Task: estimate the PBE+D3(BJ) result for Mg incorporated on the In sublattice (Mg_{In}) in K2NaInP2 [C2/c, No. 15] (1/4 substitution) (remark: doubtful: the moment doesn't fit the electron count, so bands are partly filled on this k-mesh).
Answer: M_tot per cell 0.653 Bohr magnetons and highest spin magnetic moment among all atomic sites 0.056 Bohr magnetons

Task: estimate the MACE-MPA-0 (machine-learned potential) result for the (010) surface of Sc3Al2N5 [Immm] (4.4 Å film).
Answer: surface energy σ 0.91 J m-2

Task: estimate the PBEsol result for the (0 0 1) face of ε-Cu3Sn [Pmmn, No. 59] (9.6 Å slab).
Answer: mean nearest-neighbour distance 2.564 Å, geometric slab thickness excluding atomic radii 8.054 Å and minimum nearest-neighbour distance 2.491 Å

Q: What does PET-OMat-S (machine-learned potential) give for B incorporated on the C sublattice (B_{C}) (site 2 of 2) in Hf4C3N [R-3m, No. 166] (1/12 substitution)?
A: The substitution energy E_sub is 1.28 eV.

Q: What does PBE give for LiAgBa2F6 [Fm-3m, No. 225]?
A: The atomic volume is 15.4 Å^3/atom.

Q: What does PBE give for the (11-20) face of In4AlP4As [R3m, No. 160] (4.1 Å slab) (remark: doubtful: it includes the strain energy of another functional's geometry)?
A: The surface energy σ is 0.46 J m-2.

Task: estimate the vdW-DF-cx result for the (11-20) face of IrCu [R-3m, No. 166] (5.3 Å slab).
Answer: WF 4.95 eV

Q: What does LDA give for a 2D sheet of GeSb2Se4 [R3m, No. 160] (2L) (remark: doubtful)?
A: The WF is 4.55 eV.